Relaxed structures from a DFT study of In on Si's site at the Si core of the 90° Shockley partial in SiC (F-43m)

They can include metastable forms and reference structures, such as a clean host or a free molecule. Learned potentials proposed many of the starting structures, and made any amorphous part.

The defect in the dipole's cell (C288InSi287, charge -1), relaxed in r2SCAN:
576
Lattice="15.0888 -15.1411 0.0158 16.9147 15.1411 -0.0209 0 0 12.3218" pbc="T T T"
Si 17.451 -12.284 0.011
C 12.055 -10.419 0.011
Si 13.837 -9.78 0.01
C 8.446 -7.879 0.018
C 13.827 -7.886 0.007
Si 15.61 -7.255 0.006
C 15.652 -5.365 0.006
C 20.929 -5.377 0.006
Si 22.701 -4.785 0.022
Si 6.573 -4.681 0.013
Si 17.437 -4.732 0.003
C 22.755 -2.899 0.024
C 27.841 -2.918 0.007
C 6.311 -2.847 0.014
C 12.221 -2.83 0.001
C 17.548 -2.843 0.001
Si 2.855 -2.195 0.013
Si 14.045 -2.203 0.003
C 2.6 -0.305 0.031
C 14.3 -0.317 0.004
Si 0.802 0.321 0.004
Si 6.003 0.41 0.012
C 16.278 2.21 -0.002
C 27.266 2.157 0.006
Si 18.078 2.841 -0.006
Si 29.042 2.828 -0.006
Si 12.816 2.889 -0.002
C 18.15 4.73 0.001
C 23.55 4.685 0.029
C 12.864 4.76 0.005
Si 25.353 5.337 0.005
Si 14.626 5.373 0.002
Si 19.946 5.353 0.005
C 9.338 7.244 -0.004
C 19.958 7.245 0.003
C 14.632 7.252 0.006
Si 11.102 7.85 0.019
Si 16.396 7.885 0
Si 21.747 7.883 0.008
C 11.08 9.714 0.047
C 16.356 9.772 -0.004
C 21.71 9.766 -0.002
Si 12.825 10.353 0.005
Si 18.12 10.408 -0.006
C 18.012 12.297 -0.014
Si 14.466 12.906 -0.017
Si 10.902 0.477 0.137
Si 23.544 2.76 0.066
Si 24.524 -2.323 0.17
C 25.056 -0.5 0.606
Si 8.783 0.538 1.159
C 26.589 -0.494 1.317
C 13.048 -12.938 1.547
C 14.737 -10.408 1.549
C 20.023 -10.352 1.534
Si 16.505 -9.771 1.547
C 11.136 -7.894 1.549
C 16.493 -7.884 1.545
C 21.774 -7.876 1.537
Si 12.934 -7.257 1.549
Si 23.545 -7.293 1.549
Si 18.262 -7.248 1.544
C 18.296 -5.366 1.543
C 7.56 -5.285 1.547
Si 20.07 -4.751 1.545
Si 9.412 -4.682 1.542
Si 14.78 -4.73 1.547
C 20.155 -2.866 1.539
C 14.896 -2.838 1.55
Si 16.705 -2.204 1.54
C 22.174 -0.379 1.489
C 16.942 -0.317 1.526
Si 18.764 0.312 1.498
Si 30.169 0.31 1.512
C 3.249 2.234 1.535
C 13.646 2.215 1.54
C 18.962 2.201 1.528
C 8.449 2.352 1.475
Si 15.422 2.846 1.54
Si 20.795 2.807 1.534
Si 4.968 2.92 1.518
Si 10.199 2.95 1.524
C 15.493 4.734 1.542
C 20.846 4.711 1.543
C 26.244 4.667 1.54
C 10.221 4.8 1.537
Si 6.692 5.407 1.507
Si 11.988 5.38 1.543
Si 17.272 5.366 1.541
C 17.286 7.256 1.542
Si 13.745 7.871 1.547
Si 19.067 7.89 1.54
C 13.71 9.748 1.549
C 19.03 9.784 1.538
Si 15.458 10.393 1.537
Si 20.811 10.432 1.536
C 15.362 12.279 1.525
Si 17.099 12.929 1.526
C 16.878 14.821 1.519
Si 14.81 -12.297 1.55
Si 11.134 -9.806 1.552
Si 7.549 -7.218 1.558
C 12.978 -5.358 1.55
C 23.542 -5.444 1.558
Si 25.291 -4.839 1.625
C 3.777 -2.812 1.575
C 9.585 -2.828 1.631
Si 21.928 -2.27 1.553
Si 26.964 -2.33 1.555
Si 11.38 -2.185 1.561
Si 5.561 -2.148 1.565
C 11.758 -0.312 1.593
C 5.307 -0.247 1.61
Si 3.466 0.345 1.566
Si 13.498 0.32 1.56
Si 26.268 2.73 1.552
Si 22.655 5.334 1.568
C 11.988 7.243 1.556
C 22.668 7.254 1.55
C 25.263 -2.995 1.715
C 24.383 2.109 1.657
Si 23.921 0.235 1.869
C 9.087 -0.272 2.888
Si 8.65 -2.118 3.042
C 29.272 -0.338 3.011
Si 21.343 0.271 3.019
Si 27.399 0.264 2.964
Si 7.574 2.958 3.015
C 7.574 4.812 3.044
C 15.708 -12.927 3.09
Si 17.458 -12.285 3.093
C 12.052 -10.427 3.089
C 17.392 -10.4 3.087
Si 13.835 -9.785 3.088
Si 19.145 -9.754 3.082
C 8.446 -7.884 3.097
C 13.828 -7.892 3.087
C 19.13 -7.882 3.084
Si 15.611 -7.257 3.085
Si 20.894 -7.271 3.08
Si 10.249 -7.246 3.096
C 15.654 -5.368 3.085
C 20.905 -5.413 3.084
C 10.283 -5.344 3.098
Si 22.67 -4.844 3.091
Si 12.099 -4.714 3.098
Si 17.437 -4.733 3.083
Si 6.658 -4.626 3.089
C 22.679 -3.018 3.089
C 27.844 -2.905 3.103
C 12.222 -2.816 3.121
C 17.546 -2.846 3.08
C 6.647 -2.666 3.084
Si 2.845 -2.199 3.096
Si 14.049 -2.199 3.102
Si 19.332 -2.221 3.077
C 2.607 -0.305 3.091
C 14.304 -0.311 3.113
C 19.551 -0.333 3.056
Si 0.814 0.322 3.072
Si 10.86 0.341 3.087
Si 16.107 0.322 3.086
C 11.014 2.236 3.059
C 16.286 2.211 3.078
C 21.659 2.159 3.097
C 27.241 2.162 3.065
C 5.817 2.36 3.064
Si 18.086 2.842 3.073
Si 29.031 2.817 3.061
Si 12.786 2.85 3.075
C 12.845 4.733 3.083
C 18.159 4.736 3.078
C 23.546 4.683 3.13
Si 25.353 5.332 3.087
Si 9.339 5.399 3.072
Si 14.615 5.36 3.082
Si 19.956 5.361 3.082
C 14.626 7.242 3.085
C 9.337 7.254 3.082
C 19.976 7.266 3.08
Si 11.105 7.845 3.102
Si 16.393 7.881 3.081
Si 21.773 7.911 3.084
C 11.089 9.698 3.129
C 16.353 9.768 3.078
C 21.761 9.832 3.075
Si 12.824 10.356 3.095
Si 18.118 10.406 3.075
C 18.006 12.294 3.072
Si 14.46 12.915 3.057
Si 6.002 0.504 3.206
Si 23.533 2.761 3.186
Si 24.358 -2.347 3.267
C 23.846 -0.513 3.731
Si 8.098 0.508 4.243
C 22.308 -0.5 4.404
C 26.731 -0.381 4.548
C 8.431 2.322 4.547
C 13.035 -12.943 4.623
Si 14.805 -12.303 4.628
C 14.734 -10.413 4.628
C 20.025 -10.359 4.63
Si 11.154 -9.789 4.633
Si 16.502 -9.775 4.627
C 11.15 -7.89 4.631
C 16.491 -7.888 4.625
C 21.775 -7.875 4.621
Si 12.943 -7.256 4.629
Si 18.259 -7.252 4.622
Si 23.545 -7.283 4.637
Si 7.548 -7.226 4.637
C 12.99 -5.363 4.629
C 18.292 -5.373 4.623
C 23.544 -5.428 4.644
C 7.555 -5.297 4.634
Si 20.064 -4.763 4.622
Si 9.378 -4.667 4.629
Si 14.788 -4.733 4.627
C 20.143 -2.89 4.62
C 3.802 -2.828 4.625
C 14.913 -2.844 4.631
C 9.417 -2.735 4.647
Si 21.911 -2.327 4.611
Si 26.957 -2.273 4.632
Si 16.713 -2.205 4.624
Si 5.58 -2.144 4.623
C 16.946 -0.318 4.621
Si 3.413 0.335 4.645
Si 13.437 0.336 4.647
Si 18.746 0.317 4.603
Si 30.148 0.307 4.571
C 3.249 2.231 4.621
C 13.636 2.22 4.62
C 18.95 2.207 4.617
Si 15.421 2.845 4.617
Si 20.776 2.823 4.621
Si 26.338 2.808 4.638
Si 4.975 2.911 4.618
Si 10.189 2.897 4.596
C 15.492 4.734 4.621
C 20.84 4.723 4.627
C 26.28 4.71 4.623
C 10.212 4.766 4.608
Si 22.649 5.346 4.649
Si 6.694 5.405 4.593
Si 11.98 5.367 4.625
Si 17.273 5.365 4.619
C 11.984 7.234 4.638
C 17.288 7.256 4.62
C 22.666 7.263 4.631
Si 13.744 7.864 4.627
Si 19.069 7.889 4.62
C 13.712 9.739 4.628
C 19.034 9.781 4.614
Si 15.458 10.395 4.617
Si 20.816 10.426 4.614
C 15.36 12.284 4.605
Si 17.1 12.93 4.606
C 16.879 14.823 4.585
Si 25.3 -4.827 4.684
C 25.276 -2.975 4.74
Si 11.314 -2.16 4.656
C 5.157 -0.279 4.679
C 11.579 -0.271 4.694
C 24.556 2.142 4.742
Si 24.987 0.26 4.954
C 7.822 -0.281 5.961
Si 21.516 0.263 6.049
Si 8.331 -2.138 6.098
C 19.64 -0.335 6.102
C 29.354 -0.342 6.126
Si 27.564 0.263 6.082
C 21.691 2.161 6.138
C 5.868 2.26 6.143
Si 7.583 2.934 6.099
C 7.574 4.793 6.126
Si 9.34 5.385 6.147
C 18.025 12.299 6.147
Si 14.463 12.906 6.144
C 15.704 -12.928 6.17
Si 17.454 -12.285 6.171
C 12.057 -10.425 6.172
C 17.391 -10.397 6.167
Si 13.838 -9.784 6.17
Si 19.144 -9.74 6.161
C 8.447 -7.88 6.179
C 13.831 -7.891 6.168
C 19.136 -7.865 6.162
Si 15.613 -7.257 6.167
Si 10.249 -7.245 6.166
Si 20.904 -7.25 6.16
C 15.658 -5.368 6.166
C 20.929 -5.377 6.166
C 10.285 -5.335 6.154
Si 22.701 -4.785 6.183
Si 6.606 -4.689 6.174
Si 12.103 -4.721 6.164
Si 17.441 -4.732 6.164
C 22.755 -2.899 6.184
C 27.839 -2.919 6.168
C 6.527 -2.799 6.169
C 12.217 -2.829 6.162
C 17.556 -2.844 6.161
Si 2.873 -2.195 6.173
Si 14.051 -2.201 6.164
Si 19.347 -2.219 6.153
C 2.607 -0.307 6.192
C 14.3 -0.315 6.164
Si 0.805 0.32 6.164
Si 16.096 0.322 6.152
Si 6.046 0.361 6.175
C 16.28 2.212 6.159
C 27.265 2.156 6.167
C 11.068 2.344 6.152
Si 18.08 2.844 6.155
Si 23.544 2.76 6.227
Si 29.043 2.824 6.155
Si 12.821 2.894 6.16
C 18.154 4.735 6.162
C 23.55 4.686 6.19
C 12.865 4.762 6.166
Si 25.353 5.335 6.166
Si 14.627 5.376 6.163
Si 19.95 5.359 6.166
C 9.337 7.241 6.157
C 14.634 7.254 6.167
C 19.967 7.256 6.164
Si 11.101 7.849 6.18
Si 16.399 7.887 6.161
Si 21.758 7.894 6.169
C 11.079 9.713 6.208
C 16.36 9.774 6.157
C 21.732 9.794 6.159
Si 12.824 10.353 6.167
Si 18.126 10.41 6.155
Si 24.523 -2.324 6.331
Si 10.911 0.496 6.3
C 25.055 -0.5 6.767
Si 8.808 0.504 7.333
C 26.588 -0.495 7.478
C 9.422 -2.729 7.589
C 8.443 2.323 7.624
C 13.049 -12.939 7.708
Si 14.811 -12.298 7.71
C 14.738 -10.409 7.71
C 20.025 -10.36 7.688
Si 11.136 -9.811 7.711
Si 16.505 -9.772 7.707
C 11.14 -7.903 7.703
C 16.494 -7.885 7.706
C 21.773 -7.875 7.695
Si 12.937 -7.261 7.707
Si 23.544 -7.293 7.71
Si 7.55 -7.224 7.722
Si 18.262 -7.248 7.704
C 12.984 -5.363 7.703
C 18.298 -5.366 7.704
C 23.542 -5.444 7.719
C 7.556 -5.292 7.711
Si 20.07 -4.75 7.706
Si 9.381 -4.662 7.67
Si 14.785 -4.732 7.704
C 20.157 -2.866 7.701
C 3.82 -2.809 7.718
C 14.908 -2.84 7.702
Si 21.929 -2.27 7.715
Si 26.963 -2.33 7.716
Si 11.358 -2.157 7.686
Si 16.712 -2.204 7.697
Si 5.615 -2.141 7.739
C 22.174 -0.379 7.65
C 16.944 -0.317 7.686
Si 3.474 0.344 7.723
Si 13.502 0.325 7.72
Si 18.765 0.313 7.659
Si 30.168 0.309 7.672
C 3.254 2.231 7.692
C 13.648 2.218 7.701
C 18.963 2.202 7.689
Si 26.268 2.729 7.713
Si 15.424 2.848 7.701
Si 20.796 2.808 7.695
Si 4.975 2.909 7.675
Si 10.195 2.943 7.686
C 15.495 4.736 7.703
C 20.847 4.713 7.704
C 26.245 4.666 7.7
C 10.216 4.795 7.699
Si 22.656 5.335 7.729
Si 6.691 5.409 7.664
Si 11.986 5.377 7.705
Si 17.274 5.369 7.702
C 11.986 7.242 7.717
C 17.289 7.26 7.702
C 22.669 7.257 7.712
Si 13.745 7.87 7.708
Si 19.071 7.894 7.702
C 13.71 9.748 7.709
C 19.038 9.789 7.698
Si 15.458 10.394 7.697
Si 20.822 10.436 7.699
C 15.361 12.279 7.683
Si 17.099 12.929 7.682
C 16.877 14.82 7.677
Si 25.29 -4.839 7.786
C 5.326 -0.252 7.771
C 11.759 -0.3 7.751
C 24.383 2.109 7.818
C 25.262 -2.996 7.876
Si 23.921 0.235 8.03
C 9.087 -0.267 9.066
Si 27.399 0.264 9.125
C 15.708 -12.927 9.249
C 12.052 -10.427 9.25
C 17.392 -10.4 9.246
Si 13.835 -9.785 9.248
Si 19.145 -9.754 9.238
C 13.828 -7.892 9.247
C 19.131 -7.882 9.242
Si 15.611 -7.257 9.246
Si 20.894 -7.27 9.24
Si 10.249 -7.244 9.236
C 15.655 -5.368 9.245
C 20.905 -5.412 9.245
C 10.282 -5.341 9.212
Si 12.1 -4.713 9.239
Si 17.437 -4.733 9.244
C 12.226 -2.815 9.233
C 17.546 -2.846 9.241
Si 2.846 -2.198 9.245
Si 14.052 -2.198 9.24
Si 19.332 -2.221 9.238
Si 8.649 -2.113 9.173
C 2.607 -0.304 9.243
C 19.551 -0.333 9.217
C 29.272 -0.338 9.172
Si 0.814 0.322 9.229
Si 16.108 0.323 9.246
Si 21.343 0.271 9.18
C 11.014 2.237 9.22
C 16.287 2.212 9.238
C 27.241 2.163 9.226
C 5.81 2.368 9.227
Si 18.087 2.842 9.234
Si 29.031 2.817 9.222
Si 12.787 2.85 9.237
Si 7.568 2.965 9.166
C 12.845 4.733 9.244
C 18.159 4.736 9.239
C 7.571 4.818 9.196
Si 25.353 5.332 9.249
Si 9.338 5.4 9.234
Si 14.616 5.36 9.243
Si 19.957 5.361 9.244
C 14.626 7.242 9.246
C 9.336 7.255 9.242
C 19.976 7.266 9.242
Si 16.393 7.881 9.242
Si 21.773 7.912 9.249
C 16.354 9.768 9.237
C 21.762 9.833 9.24
Si 18.118 10.407 9.235
C 18.007 12.295 9.22
Si 14.46 12.915 9.216
Si 17.458 -12.285 9.251
C 8.446 -7.883 9.258
Si 22.67 -4.844 9.253
Si 6.658 -4.625 9.262
C 22.679 -3.018 9.25
C 27.844 -2.905 9.263
C 6.648 -2.666 9.266
C 14.307 -0.311 9.27
Si 10.862 0.342 9.256
C 21.659 2.159 9.257
Si 23.533 2.761 9.347
C 23.546 4.683 9.29
Si 11.105 7.846 9.263
C 11.089 9.699 9.29
Si 12.824 10.356 9.255
Si 24.358 -2.347 9.428
Si 6 0.512 9.372
C 23.846 -0.512 9.892
Si 8.083 0.551 10.408
C 9.57 -2.821 10.612
C 22.307 -0.5 10.565
C 26.732 -0.381 10.709
Si 30.148 0.307 10.731
C 8.43 2.362 10.688
C 16.88 14.823 10.744
C 13.034 -12.941 10.783
Si 14.805 -12.302 10.788
C 14.734 -10.412 10.79
C 20.021 -10.348 10.787
Si 11.152 -9.783 10.791
Si 16.503 -9.774 10.788
C 11.146 -7.881 10.784
C 16.49 -7.887 10.787
C 21.776 -7.873 10.781
Si 12.94 -7.252 10.786
Si 18.259 -7.252 10.783
Si 23.545 -7.282 10.798
Si 7.548 -7.218 10.801
C 12.984 -5.358 10.782
C 18.291 -5.373 10.785
C 23.544 -5.427 10.805
C 7.558 -5.288 10.798
Si 20.063 -4.764 10.784
Si 25.3 -4.827 10.845
Si 9.405 -4.676 10.757
Si 14.783 -4.731 10.784
C 20.141 -2.89 10.782
C 3.763 -2.829 10.77
C 14.903 -2.842 10.784
Si 21.91 -2.327 10.772
Si 26.958 -2.273 10.793
Si 11.343 -2.183 10.778
Si 16.708 -2.205 10.782
Si 5.531 -2.146 10.798
C 5.139 -0.269 10.834
C 11.587 -0.283 10.849
C 16.945 -0.318 10.782
Si 3.403 0.339 10.802
Si 13.437 0.331 10.807
Si 18.745 0.316 10.764
C 3.241 2.235 10.78
C 13.636 2.217 10.781
C 18.95 2.206 10.778
Si 15.42 2.843 10.778
Si 20.776 2.822 10.782
Si 26.338 2.809 10.799
Si 4.963 2.926 10.778
Si 10.187 2.905 10.755
C 15.491 4.732 10.782
C 20.84 4.721 10.788
C 26.28 4.711 10.784
C 10.215 4.772 10.769
Si 22.649 5.346 10.81
Si 6.694 5.406 10.752
Si 11.981 5.369 10.787
Si 17.272 5.363 10.78
C 11.985 7.236 10.799
C 17.285 7.253 10.781
C 22.666 7.261 10.793
Si 13.745 7.865 10.788
Si 19.066 7.885 10.782
C 13.712 9.74 10.788
C 19.026 9.777 10.775
Si 15.458 10.394 10.777
Si 20.806 10.424 10.778
C 15.361 12.284 10.763
Si 17.1 12.93 10.762
C 25.277 -2.975 10.901
C 24.556 2.143 10.903
Si 24.988 0.261 11.115
C 7.746 -0.073 12.117
Si 21.515 0.262 12.21
Si 27.565 0.263 12.243
C 15.701 -12.927 12.331
C 17.391 -10.395 12.329
Si 19.144 -9.736 12.323
C 19.136 -7.863 12.324
Si 20.905 -7.251 12.322
Si 10.248 -7.241 12.326
C 10.288 -5.338 12.313
Si 12.102 -4.718 12.324
Si 19.342 -2.219 12.314
In 8.366 -2.146 12.274
C 19.638 -0.336 12.263
C 29.356 -0.341 12.287
Si 16.094 0.321 12.313
C 21.691 2.16 12.299
C 5.841 2.299 12.306
C 11.064 2.335 12.312
Si 7.577 2.937 12.259
C 7.572 4.799 12.287
Si 9.34 5.388 12.308
